beta-tetrabromosilane, at 1 GPa by r2SCAN+D3(BJ) -> theoretical bandgap 4.66 eV
GeIn2O7Si [Cm] by GGA-PBE -> theoretical bandgap 2.52 eV
Hf2N4NbTa [P-6m2], P-6m2 ordering, 20% unlike pairs by PET-MAD-S 1.6 (machine-learned potential) -> bulk modulus K 243 GPa
InLiO [P4/mmm], +1.6% biaxial strain in the (110) plane, other dimensions held by GGA-PBE -> density of states within about 0.2 eV of the Fermi energy 0.146 states/eV per atom
Ag2CuSn [P-6m2] by GGA-PBE -> theoretical density 8.755 g/cm³, ⟨dNN⟩ 2.794 angstrom, a-axis length 3.063 angstrom, unit-cell parameter c 9.289 angstrom, Cu-site bond length averaged over the 12 nearest neighbours 2.884 angstrom
LaLu2O6Y [P4/mmm], at 1.5 GPa by MS2 -> theoretical minimum direct band gap 1.250 eV
AsBiMnTi [P3m1] by MACE-MPA-0 (machine-learned potential) -> modulus of rigidity (Hill average) 41.89 GPa, polycrystalline Young's modulus (Hill) 104.3 GPa, stiffness matrix element C11 113.8 GPa, stiffness matrix element C12 39.83 GPa, stiffness matrix element C13 53.88 GPa, stiffness matrix element C33 91.15 GPa
MgRuSn4 [I4/mcm], (001) biaxial strain, ε = +1.2% by GGA-PBE -> theoretical bandgap 0.00 eV
Co3F6HgO [Cmc2_1] by r²SCAN -> magnetic moment 0.00 μB/atom
MoNbS2Se2 [P-6m2], (0001) biaxial strain, ε = +1.5% by DFT-LDA -> density of states within about 0.2 eV of the Fermi energy 0.489 states/eV per atom
SrCaPb2O6 [I-42m] by mBJ -> theoretical bandgap 0.84 eV
BiNaSTe [Pmm2] by r²SCAN (remark: doubtful: it includes the strain energy of another functional's geometry) -> ΔHf -0.61 eV atom⁻¹